DFT results

DFT-r2SCAN run on InGaZnO4 in the amorphous phase, Ga atom (neighbours O at 1.81, 1.85 and 1.88 Å; H at 1.60 Å; nearest metal Ga at 2.90 Å; 1.6 Å from the defect) at an O vacancy holding one H (charge +1; as H on metal; the missing O was bonded to 1 In, 2 Ga and 1 Zn; nearest metals Ga at 1.8 Å, Zn at 2.1 Å, In at 2.3 Å, Ga at 2.3 Å and Ga at 3.4 Å) (remark: such values missed their lab check; a learned potential made the glass) finished: ⁷¹Ga quadrupole coupling constant (C_Q) = 8.4 MHz, η (EFG) = 0.42